Calculations on Ni substituting for Ru at the (110) antiphase boundary in Al1 Ru1 (Pm-3m, No. 221) (1/2[1-11] translation, with the structure then moved off ideal parallel to the fault plane) with DFT-r2SCAN (remark: not checked against measurements) yield a segregation energy (on the site nearest the fault plane, negative if bound) of 0.498 eV and a segregation energy (on the lowest site near the fault, negative if bound) of -0.031 eV.